Computed values

[HSE] c-indium sesquioxide, complex of Hf incorporated on the In sublattice and an In vacancy defect, charge -1, spin 1/2, on the In site with 6 O at a mean 2.18 Å and the In site with 6 O at a mean 2.19 Å, about C1 symmetry, nucleus: In with 6 O at 2.06 to 2.30 Å, 2.3 Å from the atom with the most spin (remark: this charge is never the stable one; the isotropic part lacks core polarization): ¹¹⁵In hyperfine A-tensor eigenvalue with the smallest absolute value = -138 MHz, A(¹¹⁵In) principal value (second largest in magnitude) = -140 MHz, ¹¹⁵In hyperfine A-tensor eigenvalue with the largest absolute value = -145 MHz
[HSE] indium(III) phosphide, complex of S incorporated on the P sublattice and a P vacancy defect, charge +1, spin 1/2, about C1 symmetry, nucleus: In with 4 P at 2.55 to 2.56 Å, 4.23 Å from the atom with the most spin (remark: this charge is never the stable one; the isotropic part lacks core polarization): ¹¹⁵In hyperfine A-tensor eigenvalue with the smallest absolute value = 108 MHz, A(¹¹⁵In) principal value (second largest in magnitude) = 110 MHz, ¹¹⁵In hyperfine A-tensor eigenvalue with the largest absolute value = 130 MHz